the Y-Rh-Ir compound Y₃RhIr₂ [Cmmm, No. 65] was studied in r2SCAN meta-GGA, where its electrons per atom (filled shells, Y 4d) equals 2.1, its band centre from the Fermi level (filled shells, Y 4d) equals -2.77 eV, its electrons per atom (filled shells, Rh 4d) equals 8.4, its band centre from the Fermi level (filled shells, Rh 4d) equals -2.40 eV, its electrons per atom (filled shells, Ir 5d) equals 8.1 and its band centre from the Fermi level (filled shells, Ir 5d) equals -2.59 eV. Within r2SCAN meta-GGA, ScAgGa [P63/mmc] is found to have an electrons per atom (filled shells, Sc 3d) of 1.8, a band centre from the Fermi level (filled shells, Sc 3d) of -1.90 eV, an electrons per atom (filled shells, Ag 4d) of 9.7, a band centre from the Fermi level (filled shells, Ag 4d) of -5.53 eV, an electrons per atom (filled shells, Ga 4s) of 1.3 and a band centre from the Fermi level (filled shells, Ga 4s) of -6.71 eV. Within r2SCAN+rVV10, C₁₈H₂₀N₂Se₂ [P1̄, No. 2] is found to have an electrons per atom (filled shells, C 2p) of 2.8, a band centre from the valence band top (filled shells, C 2p) of -5.39 eV, an electrons per atom (filled shells, H 1s) of 0.7, a band centre from the valence band top (filled shells, H 1s) of -6.04 eV, an electrons per atom (filled shells, N 2p) of 3.4 and a band centre from the valence band top (filled shells, N 2p) of -3.78 eV. La₂AlP₃ (lanthanum aluminum phosphide) [C2/c, No. 15] was studied in r2SCAN meta-GGA, where its electrons per atom (filled shells, La 5d) equals 1.8, its electrons per atom (filled shells, La 4f) equals 0.2, its band centre from the valence band top (filled shells, La 4f) equals -1.34 eV, its electrons per atom (filled shells, Al 3p) equals 1.9, its electrons per atom (filled shells, P 3p) equals 4.0 and its band centre from the valence band top (filled shells, P 3p) equals -2.07 eV. FeRh4IrPt2 [P2/m] was studied in r2SCAN meta-GGA, where its electrons per atom (filled shells, Fe 3d) equals 6.4, its band centre from the Fermi level (filled shells, Fe 3d) equals -3.69 eV, its electrons per atom (filled shells, Rh 4d) equals 8.2, its band centre from the Fermi level (filled shells, Rh 4d) equals -2.94 eV, its electrons per atom (filled shells, Ir 5d) equals 7.9 and its band centre from the Fermi level (filled shells, Ir 5d) equals -3.63 eV. Ba3MgSb2O9 [P63/mmc] was studied in r2SCAN meta-GGA, where its electrons per atom (filled shells, Ba 5p) equals 5.9, its band centre from the valence band top (filled shells, Ba 5p) equals -10.50 eV, its electrons per atom (filled shells, Sb 5s) equals 0.7, its band centre from the valence band top (filled shells, Sb 5s) equals -7.48 eV, its electrons per atom (filled shells, Sb 5p) equals 1.1 and its band centre from the valence band top (filled shells, Sb 5p) equals -4.11 eV. the Hf-Fe-Ir compound HfFeIr [Imma, No. 74] was studied in r2SCAN meta-GGA, where its electrons per atom (filled shells, Hf 5d) equals 3.1, its band centre from the Fermi level (filled shells, Hf 5d) equals -2.84 eV, its electrons per atom (filled shells, Fe 3d) equals 6.6, its band centre from the Fermi level (filled shells, Fe 3d) equals -3.02 eV, its electrons per atom (filled shells, Ir 5d) equals 7.9 and its band centre from the Fermi level (filled shells, Ir 5d) equals -3.60 eV. Within r2SCAN meta-GGA, the U-Fe-Al compound UFeAl [Amm2, No. 38] is found to have an electrons per atom (filled shells, U 6d) of 3.1, a band centre from the Fermi level (filled shells, U 6d) of -2.61 eV, an electrons per atom (filled shells, U 5f) of 2.9, a band centre from the Fermi level (filled shells, U 5f) of -0.85 eV, an electrons per atom (filled shells, Fe 3d) of 6.8 and a band centre from the Fermi level (filled shells, Fe 3d) of -2.26 eV. the Li-Mg-Pt-Ga compound Li₂Mg₃Pt₂Ga [P4̄m2, No. 115] was studied in r2SCAN meta-GGA, where its electrons per atom (filled shells, Pt 5d) equals 9.4, its band centre from the Fermi level (filled shells, Pt 5d) equals -3.48 eV, its electrons per atom (filled shells, Ga 4s) equals 1.4, its band centre from the Fermi level (filled shells, Ga 4s) equals -6.72 eV, its electrons per atom (filled shells, Ga 4p) equals 3.0 and its band centre from the Fermi level (filled shells, Ga 4p) equals -3.09 eV. U2PtAl3 [P63/mmc] was studied in r2SCAN meta-GGA, where its electrons per atom (filled shells, Al 3p) equals 1.9 and its band centre from the Fermi level (filled shells, Al 3p) equals -3.15 eV. Within r2SCAN meta-GGA, ordered ScMg₀.₅Zn₀.₅Ga [P6̄m2, No. 187] is found to have an electrons per atom (filled shells, Ga 4p) of 3.2 and a band centre from the Fermi level (filled shells, Ga 4p) of -2.15 eV. Within r2SCAN meta-GGA, YNiAuSi₂ (yttrium nickel gold silicide) [I4̄m2, No. 119] is found to have an electrons per atom (filled shells, Si 3p) of 3.1 and a band centre from the Fermi level (filled shells, Si 3p) of -4.04 eV.